r²SCAN gives an O atom (bonded to 1 In, 1 Ga and 2 Zn; 3.28 Å from the defect) at an O vacancy holding two H (charge 0; as two H on metals; the missing O was bonded to 1 In, 1 Ga and 1 Zn; nearest metals Ga at 1.9 Å, Zn at 2.3 Å, In at 2.5 Å, Ga at 2.8 Å and Ga at 3.1 Å) in amorphous InGaZnO4 (remark: not checked against measurements; a learned potential made the glass; includes a lasting rearrangement of the glass; with the core hole its sign may differ) an initial-state O 1s core-level binding energy shift relative to the O average in the defect-free film of 0.63 eV and an initial-state O 1s core-level shift (CLS) from the same atom's binding energy in the pristine structure of 0.08 eV.